Computed values

Task: estimate the r2SCAN result for Te on N's site at the inversion domain boundary of the type IDB* on (10-10) in InN in P63mc (charge +1).
Answer: Bader charge of Te (on the site nearest the fault plane) -0.78 e, distance from Te to its nearest atom (on the site nearest the fault plane) 2.659 Å, Bader charge of Te (far from the fault) -0.74 e and distance from Te to its nearest atom (far from the fault) 2.679 Å

Task: estimate the r²SCAN (VASP) result for Te_P at the (111) CTB in cubic BP in #216 (rotational twin, charge state +1).
Answer: Bader charge of Te (on the site nearest the fault plane) 0.0 e, shortest Te-B distance (on the site nearest the fault plane) 2.180 Å, displacement of Te off its site (on the site nearest the fault plane) 0.01 Å, Bader charge of Te (far from the fault) 0.0 e, shortest Te-B distance (far from the fault) 2.176 Å and displacement of Te off its site (far from the fault) 0.00 Å

Task: estimate the r²SCAN (VASP) result for a substitutional tellurium atom occupying the germanium site at the (0001) stacking fault of type I3 (T2) in hexagonal Ge in #194 (in the q = 0 charge state) (remark: the charge may not stay on the guest).
Answer: Bader charge of Te (on the site nearest the fault plane) -0.2 e, shortest Te-Ge distance (on the site nearest the fault plane) 2.740 Å, displacement of Te off its site (on the site nearest the fault plane) 0.03 Å, Bader charge of Te (far from the fault) -0.2 e, shortest Te-Ge distance (far from the fault) 2.734 Å and displacement of Te off its site (far from the fault) 0.03 Å

Q: What does r²SCAN (VASP) give for Te_Si at the (111) CTB in cubic Si in #227 (in the q = 0 charge state)?
A: The Bader charge of Te (on the site nearest the fault plane) is -0.5 e, the shortest Te-Si distance (on the site nearest the fault plane) is 2.646 Å, the displacement of Te off its site (on the site nearest the fault plane) is 0.03 Å, the Bader charge of Te (far from the fault) is -0.5 e, the shortest Te-Si distance (far from the fault) is 2.651 Å and the displacement of Te off its site (far from the fault) is 0.01 Å.